Computed values

otherwise H-covered Si(001)-2×1, with one Ge atom just under the site, reaction Si2H6(g) → SiH3* + SiH3* (dissociative adsorption) at the two atoms of one dimer (bare Si and bare Si), 2.36 nm² cell; transition-state theory on ωB97M-V//r2SCAN+rVV10 (remark: r2SCAN+rVV10 missed its lab check on barriers); log10 of the rate in s⁻¹ per unoccupied site for gas-phase reactant at 1 Torr crossing the barrier at 400 °C 1.7; log10 of the rate in s⁻¹ per unoccupied site for gas-phase reactant at 1 Torr crossing the barrier at 600 °C 1.8; log10 of the rate in s⁻¹ per unoccupied site for gas-phase reactant at 1 Torr crossing the barrier at 800 °C 1.8; log10 of the rate in s⁻¹ per unoccupied site for gas-phase reactant at 1 Torr crossing the barrier at 1000 °C 1.9; log10 of the rate constant in s⁻¹ from the adsorbed state at 400 °C 8.7; log10 of the rate constant in s⁻¹ from the adsorbed state at 600 °C 9.5
single-silanol-terminated (101) surface of α-cristobalite SiO2 with a hydroxyl density of 4.9 nm⁻², etch step (*O)2SiF2 + CH3F(g) → (*O)SiF3 + *OCH3 (CH3F breaking the Si-O back bond; once the site has reacted with 1 HF), A_cell = 1.63 nm²; transition-state theory on RPBE//r2SCAN+rVV10 (remark: r2SCAN+rVV10 missed its lab check on barriers); log10 of the forward rate per vacant site (s⁻¹) from the gas at a reactant partial pressure of 1 Torr and 25 °C -45.1; log10 of the forward rate per vacant site (s⁻¹) from the gas at a reactant partial pressure of 1 Torr and 250 °C -25.0; log10 of the forward rate per vacant site (s⁻¹) from the gas at a reactant partial pressure of 1 Torr and 600 °C -14.0